Calculated properties

Crystal  Symmetry  Method  Median energy of the optical transitions [eV]
Mg3V2O8  R-3m, no. 166  GGA-PBEsol  6.559